DFT results

an optimally tuned hybrid (PBE-based) run on Cd4TeSeS2 in I-42m finished: tuned share of exact exchange at short range = 35.4 %, spread of the Wannier function that it's tuned on = 3.45 Å²
an optimally tuned hybrid (PBE-based) run on KCaWReO8 in P2/c finished: tuned share of exact exchange at short range = 24.7 %, spread of the Wannier function that it's tuned on = 1.10 Å²
an optimally tuned hybrid (PBE-based) run on LuCuZn2Te4 in R3m finished: tuned share of exact exchange at short range = 37.3 %, spread of the Wannier function that it's tuned on = 3.25 Å²
an optimally tuned hybrid (PBE-based) run on IrAlSi in Aea2 finished: tuned share of exact exchange at short range = 11.0 %, spread of the Wannier function that it's tuned on = 1.73 Å²